1. Ti5C2N3 [Immm, no. 71], (010)-oriented surface, 6.4 Å film: GGA-PBE surface energy 1.35 J/m²